{"formula": "a-InGaZnO₄ at a low density of 5.53 g/cm³", "case": "O atom (bonded to 1 In, 1 Ga and 1 Zn; 2.98 Å from the defect) at an O vacancy (charge +2; the missing O was bonded to 3 Ga and 1 Zn; nearest metals Ga at 2.1 Å, Zn at 2.3 Å, Ga at 2.4 Å, Ga at 2.4 Å and Ga at 3.1 Å)", "xc": "r²SCAN", "remark": "such values missed their lab check; a learned potential made the glass", "quadrupole coupling C_Q of ¹⁷O [MHz]": 5.79, "field-gradient asymmetry η": 0.13}